Simulation summary

Q: What does PBEsol give for hexagonal wurtzite Al₀.₆₇Sc₀.₃₃N with 8.33% anion-site P doping (0 GPa, one Al₃₂Sc₁₆P₄N₄₄ quasirandom supercell, lowest of the unconstrained ferroelectric switching paths found, 48 formula units) (remark: not checked against measurements)?
A: The polarization reversal barrier is 56.0 meV per formula unit.

Q: What does PBEsol ΔSCF on r2SCAN+rVV10 geometries give for a C atom (in C11H20O2; bonded to 2 C and O) of reacted 2,2,6,6-tetramethyl-3,5-heptanedione (enol) (turned into C12H23O2 (with CH3 from the slab, on Si)) on amorphous SiO2 with 4.1 Si-CH3 per nm² (coverage 0.34 per nm²) (remark: its lab check passed, but had no case like this; one small patch, and a learned potential made the glass; other products may be lower)?
A: The BE(C 1s) relative to E_vac of the surface prior to adsorption (single-line experimental calibration) is 290.58 eV.